crystal; system; theory; remark; shortest bond from adsorbate P to surface Co [Å]
PCl3 adsorbed on the clean Si-Co-Si-terminated CoSi2(111) surface; coverage 0.91 per nm², intact; vdW-DF2; at best metastable, as a reacted form is lower in r2SCAN+rVV10; 2.17